Relaxed structures from a DFT study of interstitial C in Bi3SbTe6 (R-3m)

They can include metastable forms and reference structures, such as a clean host or a free molecule. Learned potentials proposed many of the starting structures, and made any amorphous part.

A periodic cell (Bi36CSb12Te72, charge +3, atomic moments summing to 0.6 μB), relaxed in r2SCAN+rVV10:
121
Lattice="-4.3691 -12.6126 10.4233 -13.1074 2.5225 10.4233 -13.1074 -2.5225 -10.4233" pbc="T T T"
Te -13.149 -2.52 -10.382
Te -15.347 -3.848 -6.571
Te -13.108 -2.522 -3.779
Te -15.339 -6.269 -3.708
Te -17.477 -2.589 -3.706
Te -8.762 -2.627 -3.737
Bi -6.612 -1.309 -2.119
Bi -15.295 -8.827 -1.991
Sb -8.742 -5.081 -1.984
Sb -17.455 -5.036 -1.952
Bi -13.111 -5.049 -2.02
Bi -19.677 -1.271 -2.003
Bi -15.299 -1.263 -2.022
Bi -10.959 -1.286 -1.993
Te -15.318 -11.346 0.044
Te -21.854 -7.591 0.045
Te -17.486 -7.581 0.043
Te -13.109 -7.568 0.044
Te -8.743 -7.568 0.04
Te -24.042 -3.785 0.047
Te -19.66 -3.788 0.045
Te -15.292 -3.779 0.034
Te -10.924 -3.781 0.025
Te -6.537 -3.736 -0.003
Te -21.852 0.001 0.045
Te -17.485 0.004 0.042
Te -13.112 -0.001 0.027
Bi -15.303 -13.902 2.042
Bi -6.595 -6.291 1.999
Bi -8.761 -2.511 2.012
Bi -13.08 -10.11 2.06
Bi -24.03 -6.278 2.082
Bi -19.65 -6.269 2.082
Bi -10.92 -6.285 2.069
Bi -15.296 -6.249 2.064
Bi -26.209 -2.538 2.083
Sb -21.837 -2.516 2.073
Bi -17.473 -2.515 2.098
Sb -13.107 -2.508 2.059
Bi -19.655 -13.894 2.222
Bi -21.854 -10.054 2.222
Sb -17.471 -10.075 2.159
Sb -4.377 -2.537 2.156
Te -6.584 -8.836 3.73
Te -4.374 -4.962 3.735
Te -17.474 -12.573 3.834
Te -13.161 -12.641 3.834
Te -15.396 -8.877 3.758
Te -10.886 -8.859 3.785
Te -24.116 -8.834 3.846
Te -19.62 -8.835 3.849
Te -26.228 -5.051 3.84
Te -21.859 -4.982 3.792
Te -13.123 -4.978 3.788
Te -8.742 -5.013 3.794
Te -23.991 -1.305 3.782
Te -19.73 -1.3 3.799
Te -15.237 -1.293 3.794
Te -10.991 -1.29 3.751
Te -6.546 -1.319 3.825
Te -21.873 -12.621 3.941
Te -17.483 -5.042 3.852
Te -11.217 -11.521 6.361
Te -8.679 -7.381 6.53
Te -21.849 -7.565 6.643
Te -13.11 -7.553 6.602
Te -17.466 -0.003 6.59
Te -24.095 -11.31 6.724
Te -19.604 -11.306 6.706
Te -15.401 -11.313 6.702
Te -26.206 -7.624 6.722
Te -17.476 -7.624 6.703
Te -4.34 -7.548 6.657
Te -23.962 -3.751 6.7
Te -19.711 -3.751 6.692
Te -15.224 -3.742 6.693
Te -10.989 -3.721 6.72
Te -6.479 -3.731 6.736
Te -13.088 -0.077 6.718
Te -8.749 0.001 6.67
Sb -8.786 -10.109 7.494
Bi -13.177 -10.116 8.311
Bi -21.857 -10.086 8.401
Bi -4.295 -10.072 8.423
Bi -24.033 -6.312 8.403
Bi -19.675 -6.31 8.397
Bi -15.287 -6.31 8.388
Bi -10.933 -6.264 8.365
Bi -6.504 -6.241 8.427
Bi -17.484 -2.513 8.378
Bi -15.278 1.228 8.352
Sb -26.202 -10.075 8.477
Sb -17.514 -10.071 8.454
Sb -13.141 -2.537 8.459
Bi -8.738 -2.503 8.456
Bi -10.91 1.251 8.456
C -8.685 -10.053 9.715
Te -8.734 -12.208 10.311
Te -10.574 -9.02 10.315
Te -13.077 -12.594 10.429
Te -6.849 -8.992 10.381
Te -15.254 -8.831 10.423
Te -13.088 -5.072 10.443
Te -17.465 -5.028 10.431
Te -15.314 -1.22 10.444
Te -24.024 -8.82 10.475
Te -19.674 -8.824 10.462
Bi -15.298 -11.363 12.433
Bi -17.492 -7.596 12.421
Bi -15.246 -3.749 12.427
Bi -24.036 -11.353 12.516
Bi -19.65 -11.35 12.501
Sb -21.84 -7.563 12.478
Bi -10.948 -11.362 12.61
Sb -13.127 -7.554 12.578
Te -17.448 -10.092 14.216
Te -21.851 -10.03 14.215
Te -13.155 -10.047 14.243
Te -15.226 -6.342 14.158
Te -19.482 -8.859 16.951
Te -15.208 -8.786 17.165

A periodic cell (Bi36CSb12Te72, charge +3, atomic moments summing to 0.6 μB), relaxed in r2SCAN+rVV10:
121
Lattice="-4.3691 -12.6126 10.4233 -13.1074 2.5225 10.4233 -13.1074 -2.5225 -10.4233" pbc="T T T"
Te -13.13 -2.535 -10.393
Te -15.36 -3.848 -6.647
Te -13.061 -2.491 -3.86
Te -8.612 -2.185 -3.906
Te -15.322 -6.27 -3.752
Te -17.462 -2.589 -3.765
Bi -15.302 -8.848 -2.052
Bi -13.082 -4.973 -2.119
Bi -19.675 -1.29 -2.061
Bi -15.27 -1.266 -2.107
Sb -17.455 -5.04 -2.023
Bi -10.951 -1.179 -2.016
Sb -8.721 -5.285 -1.888
Bi -6.458 -1.315 -1.806
Te -15.282 -11.356 0.011
Te -17.465 -7.579 -0.002
Te -13.095 -7.531 -0.001
Te -19.648 -3.791 -0.005
Te -15.275 -3.774 -0.02
Te -10.922 -3.761 0
Te -6.557 -3.822 0.019
Te -21.844 -0.012 -0.003
Te -8.748 0.001 0.026
Te -4.329 0.001 0.034
Bi -15.438 -14.008 1.925
Bi -13.046 -9.888 1.908
Bi -24.034 -6.294 2.048
Bi -19.651 -6.294 2.034
Bi -15.303 -6.218 2.021
Sb -21.834 -2.545 2.003
Bi -17.457 -2.541 2.027
Sb -13.082 -2.507 2.024
Bi -21.872 -10.088 2.077
Sb -17.395 -10.031 2.098
Bi -6.538 -6.316 2.115
Bi -10.898 -6.218 2.072
Bi -26.22 -2.592 2.054
Bi -8.737 -2.521 2.068
Sb -4.359 -2.532 2.053
Bi -19.68 -13.873 2.154
Te -13.102 -12.601 3.692
Te -15.335 -8.827 3.734
Te -21.85 -4.989 3.749
Te -23.992 -1.332 3.73
Te -19.71 -1.29 3.72
Te -17.468 -12.567 3.766
Te -24.107 -8.867 3.759
Te -19.611 -8.855 3.761
Te -6.626 -8.884 3.784
Te -10.879 -8.821 3.751
Te -26.23 -5.079 3.831
Te -17.486 -5.028 3.81
Te -13.121 -4.964 3.763
Te -8.738 -5.042 3.848
Te -4.373 -4.999 3.766
Te -15.245 -1.288 3.752
Te -10.991 -1.293 3.764
Te -6.508 -1.302 3.766
Te -21.88 -12.613 3.859
C -12.449 -12.956 5.645
Te -11.132 -11.574 6.521
Te -19.597 -11.304 6.65
Te -26.227 -7.664 6.647
Te -21.838 -7.582 6.568
Te -13.11 -7.574 6.621
Te -4.34 -7.557 6.591
Te -17.492 -0.008 6.642
Te -8.739 -0.012 6.606
Te -24.082 -11.329 6.666
Te -15.398 -11.267 6.71
Te -6.574 -11.302 6.701
Te -17.457 -7.639 6.658
Te -8.701 -7.632 6.705
Te -23.938 -3.774 6.675
Te -19.71 -3.775 6.689
Te -15.225 -3.755 6.667
Te -10.972 -3.76 6.678
Te -6.475 -3.721 6.655
Te -13.095 -0.08 6.656
Bi -21.856 -10.088 8.348
Bi -4.294 -10.08 8.337
Bi -24.051 -6.384 8.303
Bi -19.642 -6.375 8.345
Bi -15.326 1.2 8.322
Sb -26.207 -10.115 8.407
Sb -17.526 -10.064 8.426
Bi -13.188 -10.059 8.413
Bi -15.279 -6.307 8.387
Bi -10.926 -6.326 8.39
Bi -6.515 -6.249 8.351
Bi -17.467 -2.563 8.391
Sb -13.114 -2.55 8.405
Bi -8.744 -2.528 8.381
Bi -10.919 1.218 8.356
Sb -8.529 -9.983 8.565
Te -21.861 -5 10.344
Te -21.815 -12.619 10.391
Te -17.485 -12.602 10.422
Te -6.591 -8.86 10.352
Te -24.016 -8.81 10.413
Te -19.693 -8.811 10.432
Te -15.313 -8.825 10.426
Te -10.93 -8.838 10.439
Te -17.497 -5.058 10.427
Te -13.114 -5.052 10.423
Te -8.732 -5.058 10.427
Te -15.299 -1.27 10.422
Te -10.922 -1.271 10.422
Bi -23.977 -11.428 12.36
Bi -19.62 -11.358 12.476
Bi -15.3 -11.331 12.499
Bi -10.915 -11.336 12.495
Sb -21.848 -7.639 12.534
Bi -17.483 -7.581 12.479
Sb -13.101 -7.566 12.454
Bi -15.276 -3.796 12.455
Te -21.868 -10.049 14.181
Te -13.121 -10.03 14.189
Te -15.255 -6.351 14.172
Te -17.493 -10.09 14.257
Te -15.194 -8.809 17.08

A periodic cell (Bi36CSb12Te72, charge +3, atomic moments summing to 0.6 μB), relaxed in r2SCAN+rVV10:
121
Lattice="-4.3691 -12.6126 10.4233 -13.1074 2.5225 10.4233 -13.1074 -2.5225 -10.4233" pbc="T T T"
Te -15.341 -3.808 -6.693
Te -15.321 -6.254 -3.809
Te -17.451 -2.578 -3.812
Te -8.72 -2.576 -3.762
Te -13.085 -2.513 -3.845
Te -10.871 -6.238 -3.736
Bi -15.336 -8.807 -2.159
Bi -19.669 -1.319 -2.16
Sb -17.475 -5.049 -2.091
Bi -15.245 -1.308 -2.05
Bi -10.918 -1.268 -2.052
Bi -6.541 -1.269 -2.059
Bi -13.11 -4.985 -2.047
Sb -8.726 -5.018 -2.011
Te -17.431 -7.567 -0.055
Te -19.637 -3.745 -0.057
Te -13.133 -7.563 -0.035
Te -8.735 -7.555 -0.012
Te -15.304 -3.794 -0.01
Te -10.933 -3.778 -0.007
Te -6.549 -3.777 -0.012
Te -17.487 -0.029 -0.035
Te -13.114 -0.013 -0.012
Te -15.301 -11.337 0.056
Te -21.838 -0.017 0.056
Sb -17.259 -10.183 1.83
Bi -19.603 -6.272 1.797
Sb -21.814 -2.285 1.833
Bi -19.663 -13.858 2.01
Bi -21.934 -10.126 1.976
Bi -24.094 -6.367 1.973
Bi -26.196 -2.515 2.01
Sb -13.105 -2.516 2.006
Bi -8.728 -2.515 2.034
Sb -4.352 -2.499 2.017
Bi -15.282 -13.865 2.11
Bi -13.007 -10.088 2.082
Bi -15.308 -6.266 2.107
Bi -10.893 -6.27 2.052
Bi -6.544 -6.267 2.053
Bi -17.451 -2.554 2.108
Te -17.478 -12.517 3.725
Te -24.152 -8.9 3.682
Te -15.324 -8.884 3.714
Te -6.608 -8.857 3.736
Te -23.943 -1.308 3.728
Te -19.723 -1.26 3.717
Te -10.998 -1.305 3.733
Te -6.507 -1.296 3.749
Te -21.848 -12.602 3.785
Te -13.083 -12.598 3.843
Te -10.824 -8.848 3.759
Te -17.516 -5.067 3.797
Te -26.192 -5.042 3.799
Te -13.107 -4.976 3.759
Te -8.744 -5.038 3.806
Te -4.375 -4.972 3.758
Te -15.234 -1.292 3.761
Te -19.894 -8.595 3.878
Te -21.757 -5.372 3.881
C -21.295 -7.256 4.727
Te -8.753 -0.014 6.549
Te -24.04 -11.317 6.616
Te -15.344 -11.323 6.646
Te -26.183 -7.592 6.622
Te -13.104 -7.576 6.566
Te -8.734 -7.632 6.646
Te -4.384 -7.575 6.554
Te -10.977 -3.753 6.64
Te -6.49 -3.746 6.63
Te -17.46 0.017 6.592
Te -19.585 -11.35 6.681
Te -10.85 -11.311 6.66
Te -6.601 -11.319 6.659
Te -21.816 -7.556 6.728
Te -17.471 -7.632 6.665
Te -19.703 -3.735 6.679
Te -15.222 -3.747 6.658
Te -13.105 -0.059 6.657
Sb -26.142 -10.052 8.189
Bi -13.131 -10.098 8.34
Bi -4.404 -10.09 8.343
Bi -15.283 -6.334 8.336
Bi -10.955 -6.328 8.325
Bi -6.561 -6.322 8.331
Bi -8.756 -2.526 8.329
Bi -10.94 1.224 8.341
Sb -17.467 -10.113 8.403
Sb -8.742 -10.099 8.383
Bi -17.464 -2.488 8.361
Sb -13.112 -2.528 8.381
Bi -15.306 1.25 8.384
Bi -21.769 -10.274 8.504
Bi -19.551 -6.237 8.459
Bi -24.139 -6.147 8.506
Te -30.556 -12.601 10.415
Te -13.109 -12.608 10.409
Te -8.729 -12.606 10.42
Te -24.029 -8.83 10.397
Te -19.655 -8.839 10.404
Te -15.311 -8.844 10.393
Te -10.934 -8.834 10.409
Te -6.543 -8.817 10.399
Te -17.442 -5.029 10.423
Te -13.117 -5.047 10.413
Te -8.739 -5.044 10.379
Te -15.279 -1.258 10.423
Te -10.911 -1.262 10.399
Sb -13.153 -7.598 12.414
Sb -21.803 -7.541 12.426
Bi -15.294 -11.352 12.456
Bi -10.912 -11.353 12.462
Bi -23.981 -11.262 12.504
Bi -19.622 -11.34 12.471
Bi -17.459 -7.578 12.474
Bi -15.259 -3.748 12.5
Te -17.481 -10.097 14.23
Te -21.814 -9.997 14.182
Te -13.125 -10.04 14.166
Te -15.252 -6.35 14.174
Te -15.231 -8.797 17.061

A periodic cell (Bi18CSb6Te36, charge +4), relaxed in HSE06:
61
Lattice="-4.3691 -2.5225 -10.4233 8.7383 5.045 -10.4233 0 -15.1351 0" pbc="T T T"
Te 4.363 2.488 -20.797
Sb 4.343 -7.587 -18.653
Bi 4.372 0.057 -18.62
Te 4.36 -9.973 -17.116
Te 2.117 -13.85 -17.033
Te 2.18 -6.378 -17.024
Te 4.444 -2.478 -16.779
Te 6.191 -1.468 -14.706
Te 4.328 -12.599 -14.17
Te 0.022 -5.031 -14.172
Te -0.042 -12.682 -14.083
Te 2.231 -8.786 -14.087
Te 6.472 -8.828 -14.086
Te 4.339 -5.19 -14.141
Te 2.044 -1.211 -14.141
Bi 6.487 -3.863 -12.574
Bi 4.267 -0.015 -12.573
Bi 2.15 -3.8 -12.485
Bi -2.183 -11.383 -12.425
Bi 2.161 -11.353 -12.408
Bi 6.526 -11.332 -12.427
Bi 0.058 -7.561 -12.415
Sb 4.372 -7.598 -12.352
Bi -2.151 -3.734 -12.415
Sb -0.026 -15.116 -12.35
Te -2.519 -6.498 -10.489
Te 6.92 1.055 -10.489
Te -2.2 -13.846 -10.399
Te -0.034 -10.075 -10.373
Te 4.386 -10.116 -10.399
Te 2.171 -6.304 -10.399
Te 6.558 -6.242 -10.427
Te -0.007 -2.534 -10.398
Te 2.24 1.234 -10.428
Te 4.397 -2.505 -10.321
Bi -2.175 -16.376 -8.402
Bi -0.024 -12.642 -8.41
Bi 2.208 -8.829 -8.404
Bi 6.515 -8.833 -8.41
Bi 4.349 -5.119 -8.385
Bi 2.108 -1.241 -8.383
Bi 6.341 -1.383 -8.319
Sb 4.336 -12.622 -8.232
Bi -2.136 -8.851 -8.196
Sb -0.001 -5.045 -8.24
Te 2.28 -11.416 -6.694
Te 2.076 -3.846 -6.688
Te -0.029 -15.118 -6.644
Te -2.198 -11.419 -6.608
Te 4.368 -7.598 -6.645
Te 0.07 -7.525 -6.621
Te -2.115 -3.744 -6.621
Te 4.304 0.035 -6.601
Te 2.218 -6.297 -3.82
Te 0.025 -2.496 -3.82
Te -0.01 -10.131 -3.746
Te 2.243 1.283 -3.664
Sb -0.15 -5.131 -2.871
Bi -0.015 -12.63 -1.986
C 0.025 -5.029 -0.69
Te 0.003 -7.145 -0.065

A periodic cell (Bi18CSb6Te36, charge +3, net moment 1 μB), relaxed in HSE06:
61
Lattice="-4.3691 -2.5225 -10.4233 8.7383 5.045 -10.4233 0 -15.1351 0" pbc="T T T"
Te 4.362 2.509 -20.818
Bi 4.576 -0.17 -18.964
Sb 4.31 -7.584 -18.76
Te 4.353 -10.038 -17.079
Te 2.216 -6.353 -17.073
Te 4.395 -2.569 -17.085
Te 1.859 -13.839 -16.976
Te 2.304 -8.805 -14.195
Te 6.494 -8.817 -14.184
Te 0.004 -5.064 -14.194
Te 4.367 -5.126 -14.175
Te 6.599 -1.247 -14.188
Te 4.429 2.527 -14.212
Te -0.014 -12.8 -14.096
Te 2.112 -1.271 -14.135
Bi 0.111 -7.612 -12.533
Sb 4.413 -7.528 -12.471
Bi 6.525 -3.789 -12.457
Bi 4.396 -0.004 -12.486
Bi 6.597 3.756 -12.466
Bi -2.376 -11.266 -12.368
Bi 2.392 -11.291 -12.41
Bi -2.178 -3.843 -12.445
Bi 2.206 -3.815 -12.445
Sb 0.008 -0.217 -12.4
Te 4.363 -10.121 -10.466
Te -2.201 -13.903 -10.355
Te 0.015 -10.125 -10.423
Te -2.172 -6.354 -10.364
Te 2.17 -6.337 -10.414
Te 6.548 -6.317 -10.425
Te -0.011 -2.575 -10.409
Te 4.36 -2.518 -10.431
Te 6.54 1.246 -10.404
Te 2.207 1.257 -10.389
Sb 4.35 2.373 -8.603
Bi -0.194 -12.776 -8.548
Bi 2.204 -8.793 -8.402
Bi 4.357 -5.031 -8.397
Bi -2.167 -8.931 -8.344
Bi 6.545 -8.746 -8.341
Sb 0.042 -5.112 -8.304
Bi -2.206 -1.353 -8.342
Bi 2.137 -1.312 -8.349
Bi 6.51 -1.272 -8.315
Te -2.264 -11.466 -6.683
Te 0.016 -7.543 -6.661
Te 4.356 -7.528 -6.675
Te -2.114 -3.893 -6.673
Te 4.359 0.048 -6.718
Te 2.143 -3.84 -6.642
Te -0.038 -0.036 -6.642
Te 2.546 -11.328 -6.538
C 4.394 -10.881 -5.658
Te -0.032 -10.094 -3.751
Te 0.003 -2.585 -3.772
Te 2.091 -6.277 -3.723
Te 2.254 1.245 -3.68
Bi -0.069 -12.648 -2.081
Sb -0.011 -5.05 -2.127
Te -0.004 -7.58 -0.026

A periodic cell (Bi18CSb6Te36, charge +2), relaxed in HSE06:
61
Lattice="-4.3691 -2.5225 -10.4233 8.7383 5.045 -10.4233 0 -15.1351 0" pbc="T T T"
Sb 4.355 -7.604 -18.796
Bi 4.376 -0.036 -18.804
Te 4.378 -10.045 -17.117
Te 2.247 -6.337 -17.124
Te 4.35 -2.544 -17.061
Te 2.124 1.227 -17.129
Te 0.044 -12.675 -14.151
Te 4.406 -12.589 -14.212
Te 2.259 -8.804 -14.19
Te 6.456 -8.793 -14.16
Te -0.005 -5.052 -14.224
Te 4.355 -5.111 -14.179
Te 2.153 -1.193 -14.15
Te 6.611 -1.21 -14.19
Bi -2.149 -11.366 -12.514
Bi 2.238 -11.299 -12.474
Bi 0.024 -7.573 -12.499
Sb 4.368 -7.561 -12.461
Bi 6.561 -3.762 -12.501
Bi 2.19 -3.748 -12.513
Bi 4.441 0.022 -12.474
Bi 6.547 3.779 -12.471
Bi -2.175 -3.936 -12.445
Sb 0.16 0.092 -12.37
Te -2.182 -6.316 -10.46
Te 6.546 -6.299 -10.46
Te 2.143 1.238 -10.469
Te -2.204 -13.872 -10.433
Te -0.017 -10.081 -10.438
Te 4.382 -10.068 -10.441
Te 2.167 -6.345 -10.385
Te -4.306 -2.486 -10.366
Te -0.007 -2.539 -10.431
Te 4.368 -2.541 -10.439
Te 8.696 -2.518 -10.385
Te 6.578 1.261 -10.438
Bi -0.067 -12.618 -8.453
Bi 2.177 -8.734 -8.46
Bi -2.219 -1.281 -8.467
Bi 2.148 -1.316 -8.454
Bi 6.634 -1.318 -8.464
Sb 4.415 -12.584 -8.397
Bi 6.527 -8.805 -8.381
Sb -0.038 -5.04 -8.372
Bi -2.198 -8.864 -8.332
Bi 4.33 -5.04 -8.332
Te -2.259 -11.396 -6.684
Te 0.005 -7.499 -6.699
Te -2.142 -3.796 -6.695
Te 2.108 -3.824 -6.685
Te 2.236 -11.623 -6.649
Te 4.342 -7.576 -6.637
Te 4.156 0.185 -6.647
Te 0.243 0.141 -6.547
C 2.217 1.28 -5.908
Te -0.008 -10.091 -3.802
Te 2.12 -6.285 -3.754
Te -0.018 -2.626 -3.737
Te 2.248 1.297 -3.7
Bi -0.128 -12.527 -2.022
Sb 0.003 -5.049 -2.039

A periodic cell (Bi18CSb6Te36, charge +1, net moment 1 μB), relaxed in HSE06 with forces of up to 0.11 eV/Å left:
61
Lattice="-4.3691 -2.5225 -10.4233 8.7383 5.045 -10.4233 0 -15.1351 0" pbc="T T T"
Sb 4.359 -7.547 -18.807
Bi 4.318 0.002 -18.742
Te 2.118 -13.895 -17.059
Te 4.382 -9.984 -17.131
Te 2.195 -6.371 -17.132
Te 4.348 -2.526 -17.023
Te 6.674 -8.897 -14.275
Te 2.237 -8.809 -14.193
Te 4.406 -5.109 -14.219
Te 0.013 -5.017 -14.215
Te 6.619 -1.194 -14.152
Te 0.001 -12.691 -14.098
Te 4.354 -12.576 -14.105
Te 2.162 -1.192 -14.133
Sb 4.408 -7.568 -12.551
Bi 0.031 -7.56 -12.546
Bi 2.241 -3.802 -12.472
Bi 6.575 -3.773 -12.47
Bi -2.191 -11.335 -12.443
Bi 2.184 -11.327 -12.411
Bi 6.59 -11.295 -12.424
Bi -2.117 -3.767 -12.413
Sb 0.046 0 -12.437
Bi 4.371 0.045 -12.418
Te 2.45 -6.452 -10.691
Te -4.346 -17.634 -10.391
Te -2.208 -13.836 -10.402
Te 2.205 -13.849 -10.388
Te -0.032 -10.053 -10.424
Te 4.398 -10.089 -10.407
Te -2.217 -6.286 -10.365
Te 6.516 -6.287 -10.37
Te 0.034 -2.575 -10.404
Te 4.367 -2.517 -10.415
Te 8.716 -2.523 -10.433
Te 6.608 1.3 -10.323
Sb 0.084 -5.382 -8.766
Bi 4.449 -5.15 -8.517
Bi -2.185 -16.27 -8.393
Bi -0.026 -12.578 -8.387
Bi 2.205 -8.911 -8.374
Bi 6.539 -8.865 -8.36
Bi 6.531 -1.258 -8.364
Bi 2.119 -1.204 -8.378
Sb 4.376 2.524 -8.395
Bi -2.239 -8.894 -8.336
C -0.329 -4.109 -7.139
Te 0 -7.593 -6.758
Te 0.018 -15.053 -6.651
Te 2.245 -11.382 -6.672
Te 4.36 -7.573 -6.665
Te 4.357 0.074 -6.689
Te -2.255 -11.399 -6.636
Te 1.62 -3.678 -6.506
Te -2.153 -3.501 -6.382
Te 0.004 -10.081 -3.784
Te 2.104 -6.275 -3.761
Te 2.303 1.289 -3.729
Te 0.011 -2.565 -3.629
Bi 0.059 -12.647 -2.138
Sb -0.005 -5.07 -2.064

A periodic cell (Bi18CSb6Te36, net moment 2 μB), relaxed in HSE06 with forces of up to 0.20 eV/Å left:
61
Lattice="-4.3691 -2.5225 -10.4233 8.7383 5.045 -10.4233 0 -15.1351 0" pbc="T T T"
Sb 4.356 -7.507 -18.911
Bi 4.387 -0.039 -18.83
Te 4.399 -9.933 -17.195
Te 2.079 1.201 -17.178
Te 2.245 -6.358 -17.11
Te 4.366 -2.528 -17.048
Te 4.4 2.523 -15.244
Te 4.387 -5.1 -14.179
Te 0.018 -5.043 -14.206
Te 0.077 -12.685 -14.124
Te 2.306 -8.877 -14.147
Te 6.469 -8.879 -14.138
Te 2.162 -1.155 -14.126
Te 6.567 -1.133 -14.144
C 4.36 -12.61 -13.196
Sb 0.006 -15.13 -12.483
Bi -2.153 -11.344 -12.462
Bi 0.07 -7.576 -12.49
Sb 4.399 -7.554 -12.514
Bi -2.189 -3.801 -12.474
Bi 2.208 -3.76 -12.467
Bi 6.581 -3.722 -12.487
Bi 2.392 -11.479 -12.372
Bi 6.333 -11.476 -12.365
Bi 4.355 0.245 -12.369
Te 2.218 -6.319 -10.464
Te -2.206 -13.86 -10.445
Te 2.115 -13.912 -10.362
Te 0.007 -10.098 -10.394
Te -2.161 -6.318 -10.443
Te 6.558 -6.281 -10.442
Te 0.003 -2.551 -10.446
Te 4.365 -2.508 -10.402
Te 8.72 5.032 -10.418
Te 4.37 -10.056 -10.348
Te 6.581 1.243 -10.346
Sb 0.048 -5.088 -8.499
Bi -2.178 -1.26 -8.459
Sb 4.305 -12.647 -8.39
Bi -2.194 -8.829 -8.391
Bi 6.533 -8.795 -8.401
Bi 4.365 -5.054 -8.396
Bi -0.066 -12.622 -8.336
Bi 2.156 -8.83 -8.33
Bi 2.145 -1.312 -8.337
Bi 6.539 -1.284 -8.33
Te -2.022 -3.846 -6.783
Te -2.282 -11.365 -6.687
Te 2.214 -11.389 -6.674
Te -0.014 -7.489 -6.688
Te 2.126 -3.862 -6.695
Te 4.348 0.047 -6.675
Te 4.365 -7.565 -6.626
Te -0.027 -0.019 -6.621
Te 0.013 -10.077 -3.779
Te 2.144 -6.267 -3.753
Te -0.087 -2.577 -3.714
Te 2.227 1.285 -3.738
Bi -0.016 -12.61 -2.05
Sb 0.021 -5.028 -2.091
Te 0.004 -7.541 -0.03

A periodic cell (Bi18CSb6Te36, charge -1, net moment 1 μB), relaxed in HSE06 with forces of up to 0.20 eV/Å left:
61
Lattice="-4.3691 -2.5225 -10.4233 8.7383 5.045 -10.4233 0 -15.1351 0" pbc="T T T"
Sb 4.336 -7.571 -18.826
Bi 4.399 -0.022 -18.836
Te 2.078 -13.918 -17.167
Te 4.405 -9.985 -17.146
Te 2.223 -6.366 -17.069
Te 4.369 -2.513 -17.058
Te 4.494 2.264 -15.253
Te 2.312 -8.87 -14.169
Te 6.461 -8.862 -14.157
Te 4.387 -5.093 -14.192
Te 0.013 -5.044 -14.204
Te 0.08 -12.687 -14.144
Te 2.146 -1.143 -14.112
Te 6.544 -1.102 -14.116
C 4.359 -12.614 -13.175
Sb -0.001 -15.118 -12.484
Bi -2.146 -11.34 -12.472
Bi 0.071 -7.582 -12.502
Sb 4.404 -7.535 -12.524
Bi -2.226 -3.8 -12.483
Bi 2.202 -3.743 -12.477
Bi 6.604 -3.702 -12.493
Bi 2.445 -11.479 -12.413
Bi 6.287 -11.462 -12.386
Bi 4.325 0.317 -12.327
Te 2.234 -6.33 -10.484
Te 6.562 -6.274 -10.453
Te 0.011 -2.549 -10.454
Te -2.219 -13.84 -10.448
Te -0.009 -10.097 -10.391
Te 8.732 -10.081 -10.419
Te -2.156 -6.308 -10.442
Te 4.358 -2.527 -10.372
Te 2.085 -13.911 -10.345
Te 4.371 -10.054 -10.339
Te 6.586 1.252 -10.324
Sb 0.07 -5.083 -8.531
Bi -2.172 -1.253 -8.47
Sb 4.312 -12.631 -8.373
Bi -2.191 -8.843 -8.413
Bi 6.53 -8.793 -8.389
Bi 4.363 -5.041 -8.4
Bi 2.154 -1.297 -8.352
Bi -0.077 -12.617 -8.328
Bi 2.143 -8.826 -8.332
Bi 6.541 -1.291 -8.335
Te -1.958 -3.833 -6.824
Te -2.287 -11.363 -6.664
Te 2.208 -11.38 -6.661
Te -0.026 -7.489 -6.696
Te 2.126 -3.868 -6.692
Te 4.359 0.043 -6.668
Te -0.029 -15.145 -6.609
Te 4.355 -7.577 -6.614
Te 0.016 -10.066 -3.805
Te 2.139 -6.26 -3.768
Te 2.221 -13.844 -3.746
Te -0.1 -2.573 -3.712
Bi -0.021 -12.601 -2.059
Sb 0.006 -5.055 -2.082
Te 0.005 -7.542 -0.061

A periodic cell (Bi18CSb6Te36, charge -2), relaxed in HSE06:
61
Lattice="-4.3691 -2.5225 -10.4233 8.7383 5.045 -10.4233 0 -15.1351 0" pbc="T T T"
Te 4.359 -12.607 -20.812
Sb 4.295 -7.547 -18.757
Bi 4.394 0.033 -18.735
Te 2.094 -13.856 -17.146
Te 4.382 -10.018 -17.14
Te 2.272 -6.308 -17.052
Te 4.314 -2.507 -17.045
Te 4.436 -5.06 -14.259
Te -0.037 -5.003 -14.291
Te 6.653 -8.868 -14.244
Te 2.243 -8.817 -14.23
Te 2.106 -0.999 -14.234
Te -0.042 -12.684 -14.07
Te 4.339 -12.552 -14.14
Te 6.543 -1.175 -14.125
Bi 2.208 -3.613 -12.65
Bi -0.113 -7.599 -12.628
Sb 4.515 -7.591 -12.587
Bi 6.549 -3.76 -12.476
Sb -0.022 -15.119 -12.362
Bi -2.202 -11.341 -12.413
Bi 2.186 -11.301 -12.44
Bi 6.513 -11.33 -12.383
Bi -2.16 -3.779 -12.442
Bi 4.359 0.048 -12.407
Te 2.215 -6.272 -11.14
Te -2.187 -13.864 -10.426
Te 2.156 -13.852 -10.383
Te -0.016 -9.993 -10.405
Te 4.307 -9.958 -10.42
Te -2.142 -6.333 -10.437
Te 6.479 -6.29 -10.449
Te 0.068 -2.592 -10.424
Te 4.317 -2.552 -10.446
Te 8.702 -2.508 -10.398
Te 6.548 1.277 -10.43
C 2.068 -6.299 -9.041
Bi -2.266 -8.834 -8.383
Bi 6.498 -8.795 -8.396
Bi 2.147 -1.257 -8.398
Bi 6.521 -1.296 -8.358
Bi 0.012 -12.596 -8.349
Sb 4.287 -12.566 -8.344
Bi 2.088 -8.513 -8.274
Sb 0.282 -5.27 -8.308
Bi 4.013 -5.218 -8.291
Bi -2.187 -1.332 -8.335
Te -2.26 -11.394 -6.682
Te -0.004 -0.007 -6.655
Te 4.361 0.112 -6.72
Te 2.216 -11.47 -6.616
Te -2.301 -3.736 -6.555
Te -0.15 -7.561 -6.494
Te 4.385 -7.585 -6.477
Te 2.108 -3.743 -6.509
Te 1.958 -6.335 -3.821
Te 0 -10.11 -3.749
Te -0.054 -2.57 -3.651
Te 2.252 1.293 -3.655
Bi -0.004 -12.585 -1.98
Sb -0.019 -5.009 -1.967
